tetragonal MgZnGeS<sub>4</sub> (space group I-4, No. 82) / r²SCAN+SOC / computed direct gap E<sub>g</sub>,dir 2.881 eV
trigonal ordered In<sub>0.5</sub>Al<sub>0.5</sub>Sb (space group P3m1, No. 156), biaxial ε<sub>∥</sub> = -0.75%, (0001) plane / r²SCAN0 / computed direct gap E<sub>g</sub>,dir 1.975 eV